DFT results

Antimony substituting for tin (SbSn) in CrSnO2 (P63/mmc) (substitution level 1/8) was studied in PBEsol, where its D(E) averaged from about 0.4 eV below to about 0.4 eV above E_F equals 0.183 states/eV per atom, its DOS spin polarization near E_F equals 40.17 %, its total spin moment per cell equals 23.61 Bohr magnetons and its largest single-site spin moment (m_max) equals 2.559 Bohr magnetons.
TiNb2Sb (P42/mmc) was studied in PBEsol, where its D(E) averaged from about 0.4 eV below to about 0.4 eV above E_F equals 1.079 states/eV per atom.
Within mBEEF, I substituting for Se in ScSe (P-6m2) (1 in 18) is found to have a D(E) averaged from about 0.4 eV below to about 0.4 eV above E_F of 0.979 states/eV per atom.
Within PBEsol, CrTi3C2N2 (P4mm) is found to have a D(E) averaged from about 0.4 eV below to about 0.4 eV above E_F of 0.309 states/eV per atom and a largest single-site spin moment (m_max) of 1.879 Bohr magnetons.